DFT results

When the reaction HfHCpCl* → HfH(Cp)* + Cl* on Hf/N-terminated HfN(100) is calculated with rev-vdW-DF2, the transition-state Hf–Cl bond length for the bond being broken is 3.37 Å, the TS imaginary mode frequency with a frozen slab (absolute value) is 73 cm^-1, the q$_{Bader}$(ads) at the TS is -0.73 e and the ZPE correction to E$_a$,fwd is -0.03 eV.